intermetallic CaAu3Zn3, (0001) slab, roughly 10 angstroms thick, using the ordered phase's crystallographic axes, outermost calcium atoms replaced by lanthanum / HSE03 / work function: 3.16 eV
tetragonal intermetallic Nb3Al2 (100) surface [P4/mbm], 13.9 Å slab / DFT-r2SCAN / work function: 4.20 eV
rhombohedral titanium indium nitride Ti2InN (11-20) surface [R3m], 9.1 Å slab / DFT-HSE06 / work function: 3.43 eV
intermetallic PdCuGa, (100) slab, around 8 Å in thickness / DFT-PBEsol / work function: 4.55 eV